First-principles data

Au2CoO5 [C2], (001) face | r2SCAN (remark: may be polar) | surface formation energy 0.7 J/m²
Hf3NZn3 [Fd-3m], (110) face | PBEsol | surface formation energy 2.1 J/m²
O4TiV2 [Fd-3m], (100) face | r²SCAN+U+rVV10 | surface formation energy 2.0 J/m²
Ga2Sc3Zn [Cmcm], (041) face | r2SCAN | surface formation energy 1.4 J/m²
LaBO3 [Pnma], (211) surface | r2SCAN | surface formation energy 0.9 J/m²
BiLa3O6 [R-3], (21-34) face | r2SCAN | surface formation energy 0.7 J/m²
Ba3Ca2O12SrW2 [P1], (112) face | r2SCAN | surface formation energy 1.1 J/m²
HfN3Zr5 [Cmmm], (131) face | r2SCAN | surface formation energy 2.3 J/m²
Ca2GePd3 [R-3m], (10-11) face | r²SCAN+rVV10 | surface formation energy 1.3 J/m²
NaNi2O4 [P2/m], (001) face | r²SCAN+U (remark: may be polar) | surface formation energy 1.3 J/m²
Co4GaMn3 [I4/mmm], (001) face | r2SCAN | surface formation energy 2.0 J/m²
Zr3Co8Al [R3m], (01-12) surface | r2SCAN | surface formation energy 2.4 J/m²
PdRuZr4 [I422], (101) face | r2SCAN | surface formation energy 1.8 J/m²
AgCsSn3 [I4mm], (105) face | r²SCAN+rVV10 | surface formation energy 0.5 J/m²
CuF4Li2 [Pc], (021) face | r2SCAN | surface formation energy 0.5 J/m²
F6O2PSb [P-1], (100) face | r²SCAN+rVV10 | surface formation energy 0.1 J/m²
Zr2CdAl [P4/mmm], (102) surface | r2SCAN | surface formation energy 1.6 J/m²
Cu5Ge [R32], (0001) face | PBEsol | surface formation energy 1.4 J/m²
SbZr3 [I-4], (110) face | r²SCAN+rVV10 | surface formation energy 1.7 J/m²
As7S8Si8W [P1], (01-1) face | r²SCAN+rVV10 | surface formation energy 0.2 J/m²
Ca20Ge9O44Si3 [P1], (010) face | r2SCAN | surface formation energy 0.9 J/m²
Ca2MnO7Si2 [P-42_1m], (211) face | r2SCAN | surface formation energy 1.0 J/m²
TbPd2Sn [Fm-3m], (110) surface | r2SCAN | surface formation energy 1.0 J/m²
Zr5C3As2 [R-3m], (10-11) surface | r2SCAN | surface formation energy 1.9 J/m²
In2MgNd3 [P-3m1], (0001) face | r2SCAN | surface formation energy 1.0 J/m²
Fe13Mn3 [Amm2], (131) face | r2SCAN | surface formation energy 2.4 J/m²
O16PdZn15 [P1], (10-1) face | r2SCAN | surface formation energy 1.0 J/m²
Se4Y2Zn [Fd-3m], (100) face | r2SCAN (remark: may be polar) | surface formation energy 0.6 J/m²
Pd13Si2 [P-1], (131) surface | r2SCAN | surface formation energy 1.5 J/m²
BiSb2Te3 [P-3m1], (0001) face | r²SCAN+rVV10 | surface formation energy 0.2 J/m²
AgLa3Se7Sn [P6_3], (10-11) face | r²SCAN+rVV10 (remark: may be polar) | surface formation energy 0.8 J/m²
Be8Cd15NbO24 [P1], (13-1) face | r2SCAN | surface formation energy 0.8 J/m²